Simulation summary

## Sc4IrCoPt2 in R-3m, rhombohedral, with the lattice vectors of Sc4IrCoNi2
DFT (PBEsol) results
net spin moment: 0.06 μ_B/atom

## YMnNiGe2 in I-4m2, tetragonal
PBEsol+SOC results
net spin moment: 0.61 μ_B/atom